With PBEsol ΔSCF on r²SCAN+rVV10 geometries, we obtain for a surface Rh atom (bonded to H and 9 Rh, and to C of the adsorbate; 0.1 Å above the adsorbate-free surface's top heavy atom) beside reacted GaMe3 (split into CH3Ga (on Rh) and 2 × CH3 (on Rh)) on adsorbate-free Rh (111) facet (adsorbed at a surface density of 1.01 × 10¹⁴ per cm²) (remark: its lab check passed, but had no case like this; other products may be lower) a binding energy of the Rh 3d5/2 photoemission line (zero at the Fermi level, calibrated using one measured line) of 307.06 eV and an EB(Rh 3d5/2) − EB(substrate Rh 3d5/2) of -0.16 eV.